{"formula": "low-density non-crystalline InGaZnO4 (mass density 5.53 g/cm³)", "case": "O atom (bonded to 4 In; 2.71 Å from the defect) at an O vacancy holding one H (charge +1; as H on metal; the missing O was bonded to 4 In; nearest metals In at 2.2 Å, In at 2.3 Å, In at 2.5 Å, In at 2.5 Å and Ga at 3.5 Å)", "xc": "DFT-r2SCAN", "remark": "such values missed their lab check; a learned potential made the glass", "C_Q (e²qQ/h) of ¹⁷O [MHz]": 3.01, "quadrupolar asymmetry parameter ηQ": 0.57}